DFT results

* YAlBN3 (Cmcm, #63): rev-vdW-DF2 calculated band gap 0.6 eV
* Pb2ScBiO6 (P4/mmm, #123): MACE-MPA-0 (machine-learned potential) energy of formation -1.7 eV/atom